Simulation summary

Q: What does PBEsol give for Cd3ZnTe4 (R3m)?
A: The bulk modulus is 43 GPa.

Q: What does HSE06 give for HfPdAgAl (F4̄3m) (at 20 GPa)?
A: The calculated band gap is 0.00 eV.